First-principles data

Within HSE06 with spin–orbit coupling, a zinc oxide/Zn0.6875Mg0.3125O heterostructure grown on Mg0.1875Zn0.8125O(0001) is found to have an electron barrier from the first layer into the second of 0.411 eV, a calculated first layer's gap of 2.472 eV and a calculated second layer's gap of 3.148 eV.
Within a dielectric-dependent hybrid with spin–orbit coupling, KTa0.75Nb0.25O3/Ba0.5Pb0.5Hf0.75Ti0.25O3 on PrScO3(001) (remark: this method failed a lab check: barrier for electrons) is found to have an electron barrier from the first layer into the second of 0.901 eV.
an Al0.5In0.5As/Ga0.5625In0.4375As heterostructure grown on InP(001) was studied in HSE06 with spin–orbit coupling, where its electron barrier from the first layer into the second equals -0.498 eV, its hole barrier from the first layer into the second equals -0.304 eV, its calculated first layer's gap equals 1.429 eV and its calculated second layer's gap equals 0.627 eV.
Within a dielectric-dependent hybrid with spin–orbit coupling, a Ca0.5Ba0.5TiO3/SrGe0.75Hf0.25O3 heterostructure grown on Ca0.5Ba0.5TiO3(001) (remark: this method failed a lab check: barrier for electrons) is found to have an electron barrier from the first layer into the second of 0.917 eV.